Q: What does HSE06 give for Cs3AuPb4 (space group #59)?
A: The theoretical E_gap is 0.82 eV.

Task: estimate the r²SCAN result for LiBa4HgTlF (space group Imm2) (no spin).
Answer: theoretical E_gap 0.00 eV